DFT results

When AlGaMgSe2STe in P1 is calculated with rev-vdW-DF2, the me* is 0.22 m_e.